Calculated properties

Crystal, Symmetry, Functional, Result
Ag₅Ga₂Al₂, "C2/m, No. 12", r2SCAN, average net Bader charge per Ag atom -0.31 e; average net Bader charge per Ga atom -0.01 e; average net Bader charge per Al atom 0.77 e
BaUCuAs₃, "Cmcm, No. 63", r²SCAN+rVV10, average net Bader charge per Ba atom 1.36 e; average net Bader charge per U atom 1.68 e; average net Bader charge per Cu atom 0.10 e; average net Bader charge per As atom -1.05 e